Calculated properties

With r²SCAN+rVV10, we obtain for the etch step (*O)3Si(OH) + HF(g) + H2O(g) → (*O)3SiF + H2O(g) + H2O(g) (HF replacing OH, with H2O as the proton's relay) on α-quartz SiO2(10-10) with 7.6 vicinal silanols per nm² (cell area 1.31 nm²) (remark: this method missed its lab check on barriers; the saddle may be that of another motion) an activation barrier (from the adsorbed state) of 1.18 eV, a transition-state energy (relative to the separated reactants) of -0.29 eV, a reverse barrier (from the adsorbed products) of 1.18 eV and an overall barrier (largest rise from any state to a later one, desorption included) of 1.50 eV.